PBE0@PBE predicts that a two-dimensional crystal of 1T-GeI2 (1 monolayer) has a conduction band minimum below the vacuum level of 3.08 eV.

PBE gives ordered Si0.5Ge0.5(11-20) surface in P3m1 (H-passivated thin film, t = 6.0 Å) a conduction band minimum below the vacuum level of 3.25 eV.